## reaction Mo(CH2CHCH2)Cp(CO)2* → Mo(CH2CHCH2)(CO)2* + (Cp)* on Mo(321) precovered with 1.8 (Cp) per nm², 1.67 nm² cell
RPBE//rev-vdW-DF2 results
remark: the barrier may be far too high, as the path may not begin at the reactant's lowest pose; a lower path, on which other bonds change too, may exist; only an estimate, as no saddle converged
apparent activation energy relative to the gas-phase reactant: 3.58 eV

## surface reaction Ru(acac)3(ads) → Ru(acac)2(ads) + acac(ads) on Ru(0001) at an initial O coverage of 5.0 nm⁻², 1.59 nm² cell, acac: acetylacetonate
RPBE//rev-vdW-DF2 results
remark: the barrier may be far too high, as the path may not begin at the reactant's lowest pose; any barrier to entering the layer is left out; DFT didn't follow the whole path
apparent activation energy relative to the gas-phase reactant: 2.86 eV

## N2H4* → NH2NH* + H* on Ir(111) already carrying 2.9 × 10¹⁴ CH2CHCH2/cm², 1.03 nm² cell
optB88-vdW//rev-vdW-DF2 results
remark: the same calculation in rev-vdW-DF2 missed its lab check on clean surfaces' barriers; any barrier to entering the layer is left out
apparent activation energy relative to the gas-phase reactant: -0.33 eV